[DFT (LDA)] C2H10N2O5 (P21212), +2.4% biaxial strain in the (100) plane: calculated bandgap = 3.41 eV
[DFT-HSE06] Mg₁₀SeSTe₈ (C222, orthorhombic): calculated lowest direct bandgap = 3.059 eV
[r2SCAN+D3(BJ)] C5H4N2O3S2 (P-1), -2.4% biaxial strain in the (001) plane: calculated bandgap = 2.29 eV
[DFT-HSE06] cristobalite-type GeO₂ (P4₁2₁2, tetragonal), uniaxial strain ∥ [110]: -0.8%: calculated bandgap = 5.33 eV [measured: unstrained GeO2 (rutile, P42/mnm): band gap 4.68 eV]